Simulation summary

[WC] ruthenium platinum nickel silicide (RuPtNi2Si4) in Pm, #6, 1 + 1 superlattice: theoretical E_gap = 0.00 eV
[HSE06@PBE] MoTe2, sheet, two layers, parallel, Te over Te: theoretical E_gap = 1.49 eV